First-principles data

## clean Si-Co-Si trilayer-terminated CoSi₂(111), C atom (in C8H24N4Ta; bonded to 3 H and N; one of 8 alike) of reacted Ta(NMe2)5 (split into C8H24N4Ta (on Co and Si) and C2H6N (on Si)), surface coverage 0.91 nm⁻²
PBEsol ΔSCF on r2SCAN+rVV10 geometries results
remark: not checked against measurements; other products may be lower
core-level C 1s binding-energy shift (relative to C bonded to 3 H and N in gaseous Ta(NMe2)5, after adding the adsorbate-free surface's work function): -0.11 eV